First-principles data

r2SCAN+rVV10 predicts that 54Al2O3-46B2O3 glass (mol%) (remark: a learned potential made the glass; this method failed its lab check; its conductivities tend to be low) has an AF thermal conductivity at 300 K of 0.979 W/m·K and a thermal diffusivity D at T = 300 K of 0.459 mm²/s.

r2SCAN+rVV10 gives 30.7In2O3-39.2SnO2-30.1ZrO2 glass (mol%) (remark: a learned potential made the glass; this method failed its lab check; its conductivities tend to be low) an AF thermal conductivity at 300 K of 0.874 W/m·K and a thermal diffusivity D at T = 300 K of 0.348 mm²/s.

r2SCAN+rVV10 gives As31Si13Se56 glass (remark: a learned potential made the glass; this method failed its lab check; its conductivities tend to be low) an AF thermal conductivity at 300 K of 0.140 W/m·K and a thermal diffusivity D at T = 300 K of 0.109 mm²/s.

r2SCAN+rVV10 predicts that Si31Se64Te5 glass (remark: a learned potential made the glass; this method failed its lab check; its conductivities tend to be low) has an AF thermal conductivity at 300 K of 0.148 W/m·K and a thermal diffusivity D at T = 300 K of 0.129 mm²/s.